{"formula": "(101)-oriented α-cristobalite SiO2 with a single-silanol surface concentration of 4.9 × 10¹⁴ cm⁻²", "case": "O atom (in a molecule with no bond to the surface; bonded to S) of intact adsorbed MeSO3H, surface coverage 0.61 nm⁻²", "xc": "r2SCAN+rVV10", "internuclear distance of the oxygen-sulfur bond [angstrom]": 1.42, "Δz above the uppermost heavy atom of the adsorbate-free surface [angstrom]": 3.5}
{"formula": "hydroxylated monoclinic ZrO2(-111), with 4.5 bridging OH per nm²", "case": "O atom (in CH3O3S; bonded to S, and to Zr of the surface; one of 3 alike) of the adsorbed product of the step OH* + MeSO3H → O3SMe* + H2O, coverage 0.75 per nm²", "xc": "r2SCAN+rVV10", "remark": "the product may have lower forms", "internuclear distance of the oxygen-sulfur bond [angstrom]": 1.47, "adsorbate–substrate bond distance d(O–Zr) [angstrom]": 2.35, "Δz above the uppermost heavy atom of the adsorbate-free surface [angstrom]": 0.6}
{"formula": "O(2×2)/Ru(0001) surface with hcp-site O at 1/4 ML coverage", "case": "O atom (bonded to S) of intact adsorbed MeSO3H, surface coverage 0.99 nm⁻²", "xc": "r2SCAN+rVV10", "remark": "at best metastable, as a reacted form is lower", "internuclear distance of the oxygen-sulfur bond [angstrom]": 1.42, "Δz above the uppermost heavy atom of the adsorbate-free surface [angstrom]": 3.4}